| Crystal | Space group | System | Method | Remark | Result |
|---|---|---|---|---|---|
| an extra Ru atom in phosphosilicate glass with one P to eight Si | - | mean over cells' lowest sites | r2SCAN+rVV10 on r2SCAN geometries | not checked against measurements; the glass is a bond-switching model | charge-state transition level (2+/+) referenced to the VBM 1.69 eV; charge-state transition level (+/0) referenced to the VBM 2.87 eV; charge-state transition level (0/-) referenced to the VBM 4.03 eV |
| clean (110) surface of molybdenum | - | inhibitor layer of butyltrihydroxysilane (bound by Si(nBu)(OH)3 → SiC4H11O3* + ½ H2), slab cell with a surface area of 1.54 nm² | r2SCAN+rVV10 | this method missed its lab check on layers' densities and losses | reaction energy per additional molecule on increasing the coverage from 0 to 0.7 nm⁻² -2.73 eV; reaction energy per additional molecule on increasing the coverage from 0.7 to 1.3 nm⁻² -2.83 eV; reaction energy per additional molecule on increasing the coverage from 1.3 to 2 nm⁻² -2.87 eV; reaction energy per additional molecule on increasing the coverage from 2 to 2.6 nm⁻² -2.90 eV; reaction energy per additional molecule on increasing the coverage from 2.6 to 3.3 nm⁻² -2.87 eV; reaction energy per additional molecule on increasing the coverage from 3.3 to 3.9 nm⁻² -2.87 eV |
| gas-phase reaction Ge(OH)4 → Ge(OH)3 + OH | - | - | a collision-limit estimate on ωB97M(2)//PBE0-D3(BJ) | not checked against measurements | upper bound on log10(k∞/s⁻¹) at 200 °C -30.3; upper bound on log10(k∞/s⁻¹) at 300 °C -21.8; upper bound on log10(k∞/s⁻¹) at 400 °C -15.8 |
| the reaction SiH3OC(CH3)(CHC(CH3)(O))* → acac* + SiH3* on Ni/Si-terminated NiSi(111) | - | acac: acetylacetonate | rev-vdW-DF2 | this method missed its lab check | transition-state energy relative to the gas-phase reactant -1.81 eV |
| W(001)/o-Hf0.5Zr0.5O2/W(001) capacitor with an excess of 6.0 O/nm² | - | O atom (bonded to 1 Al at 1.80 Å, 1 W at 2.01 Å and 1 Zr at 2.20 Å; bonded to the added Al; 1.9 Å into the orthorhombic Hf0.5Zr0.5O2 from the electrode's outer plane that the polarization points towards) at Al on Zr's site (3.1 Å into the orthorhombic Hf0.5Zr0.5O2 from the electrode's outer plane that the polarization points towards) in a stack | DFT (r2SCAN) | one small model of the interface; the stack has a lower, rebuilt form | oxygen net charge from Bader partitioning of the ground-state density -1.42 e; electron gain Δn at the core-hole site (bands within ~1 eV of EF) -0.03 |
| amorphous Si2N2O | - | reaction Si-N + H2 → Si-H + H-N of one molecule with one Si-N bond, at one 1.75 Å bond picked as typical, with the attacked Si bonded to 1 O and 3 N, and the leaving N to 3 Si at angles of 119° and 132° to the bond | rev-vdW-DF2 on r2SCAN+rVV10 geometries | barely checked against measurements; a learned potential made the glass; other bonds change too; probably about 0.2 eV too low, to judge by coupled cluster on molecules; the highest of 2 saddles | E(TS) − E(free molecule) − E(empty glass) 2.94 eV; ETS − E(lowest state of the molecule beside the bond) 2.47 eV |
| Al(CH2CHCH2)I2 adsorbed on the Al/Ni-terminated NiAl(110) surface | - | - | optB88-vdW//rev-vdW-DF2 | the same calculation in rev-vdW-DF2 missed its lab check; a bond is so stretched that an adsorbate may be little more than its pieces; some starts fell apart, so it may be short-lived | Ead (negative = bound) -2.27 eV; E_form using solid Al and CH4, HI and H2 gases as references -1.07 eV |
| diamond cubic Si | Fd-3m | Te on Si's site next to interstitial F, in its lowest form at each charge | hybrid DFT (HSE06) | - | lowest principal value of the force dipole tensor at defect charge q = +1, Fermi level at the top of the valence band (positive when it dilates the crystal) 12.9 eV; middle principal elastic dipole moment at charge +1, Fermi level at VBM (sign convention: positive expands the crystal) 12.9 eV; largest elastic dipole eigenvalue at charge +1, Fermi energy at the valence-band maximum (positive if the lattice expands) 13.8 eV |
| 10-cation-layer free-standing (11-20) slab of hexagonal wurtzite GaN (P63mc) | - | uncapped, lattice free to relax in plane, pre-relaxation areas | r2SCAN+rVV10 | not checked against measurements | ECN of cation layer 1 from each surface, averaged over the two sides 3.0; ECN of cation layer 2 from each surface, averaged over the two sides 4.0; ECN of cation layer 3 from each surface, averaged over the two sides 4.0; ECN of cation layer 4 from each surface, averaged over the two sides 4.0; ECN of cation layer 5 from each surface, averaged over the two sides 4.0 |
| non-crystalline InGaZnO4 formed by cooling at 270 kelvin per picosecond | - | Zn atom (neighbours O at 1.92, 1.92, 1.95 and 2.11 Å; H at 1.70 Å; nearest metal Ga at 2.74 Å; 1.7 Å from the defect) at interstitial H (charge 0; as H on metal; nearest metals Zn at 1.7 Å, Ga at 2.4 Å, Zn at 2.5 Å, Ga at 2.8 Å and In at 3.0 Å) | LAK on r2SCAN geometries | a learned potential made the glass; the structure isn't a minimum in HSE06; this form is never the stable one in HSE06 | s-orbital spin population in the atom's PAW sphere -0.012 electrons; p component of the local spin magnetization in the PAW sphere -0.004 electrons; local d spin magnetization in the PAW sphere 0.094 electrons |
| gas-phase reaction Mo(CO)5(PMe3) → Mo(CO)5 + PMe3 | - | - | a collision-limit estimate on PBE0-D3(BJ) | not checked against measurements | upper bound on log10(k∞/s⁻¹) at 200 °C -4.2; upper bound on log10(k∞/s⁻¹) at 300 °C -0.3; upper bound on log10(k∞/s⁻¹) at 400 °C 2.4 |
| HfO2 (polar orthorhombic Pca2₁) doped with Pb on 9.38% of the cation sublattice and charge-balanced by vacancies on 4.69% of O sites | - | cell relaxed to zero stress, single Hf29Pb3O61 SQS, lowest-energy polarization inversion path found with no imposed uniformity, 32 f.u. | HSE06 on r2SCAN+rVV10 geometries | - | calculated band gap (at the transition state) 3.89 eV |
| quartz (silica) | No. 154 | point defect O_i, net magnetization 1 μB (q = -1), 0 μB (q = -2), metastable geometry for q = -1 | HISS | - | offset ΔQ of the potential energy curve minima for charge states -1 and -2 4.13 amu^½ Å; largest single-atom relaxation between charge states -1 and -2 0.33 Å |
| decomposition of the SiH adsorbate to H and Si adatoms on ruthenium (10-15) | - | - | r2SCAN+rVV10//rev-vdW-DF2 | not checked against measurements | ΔrE for separately adsorbed species -0.44 eV |
| hydroxylated monoclinic HfO2(-111), with 2.3 terminal OH and 2.3 bridging OH per nm² | - | band of the O-H stretch of hydrogen-bonded OH bonded to two Hf (2 modes per cell) at the reacting site before the step O-H* + Hf(OMe)4 → O-Hf(OMe)3* + MeOH, 1.3 nm² cell | r2SCAN+rVV10 | - | average length of the stretching bonds 0.997 Å; longitudinal interatomic force constant (Cartesian IFC) of the bond 34.0 eV/Å²; H-bond contact distance between H and O 1.73 Å |
| HCOOH adsorbate on hydroxylated hexagonal wurtzite ZnO(10-10) with surface densities of 3.0 nm⁻² terminal OH, 3.0 nm⁻² bridging OH and 3.0 nm⁻² H2O | - | molecularly adsorbed at 0.75 per nm² | r2SCAN+rVV10 | at best metastable, as a reacted form is lower in r2SCAN+rVV10 | shortest H···O hydrogen-bond distance in O-H···O, adsorbate as donor 1.46 Å; largest change in d(O–H) from the free to the adsorbed molecule 0.082 Å; largest change in d(C–O) from the free to the adsorbed molecule -0.052 Å; largest change in d(C–H) from the free to the adsorbed molecule 0.001 Å |